TiS3(001) covered by Ti2C(110)
functional: r2SCAN+rVV10 with HSE06 band edges
remark: this method failed a lab check: a barrier's change between two metals on one substrate
barrier height Φ_Bn: -0.02 eV
barrier height Φ_Bp: 1.11 eV

P63/mmc AuSn(10-11) on F-43m BeTe(110)
functional: r2SCAN+rVV10 with HSE06 band edges
remark: this method failed a lab check: a barrier's change between two metals on one substrate
barrier height Φ_Bn: 1.65 eV
barrier height Φ_Bp: 0.73 eV

NiSi2–N-terminated diamond(100) interface
functional: r2SCAN with HSE06 band edges
remark: this method failed its lab check
barrier height Φ_Bn: 3.32 eV
barrier height Φ_Bp: 1.97 eV

LiBr(100) covered by Zr2Ni(110)
functional: r2SCAN+rVV10 with HSE06 band edges
remark: this method failed a lab check: a barrier's change between two metals on one substrate
barrier height Φ_Bn: 2.15 eV
barrier height Φ_Bp: 3.98 eV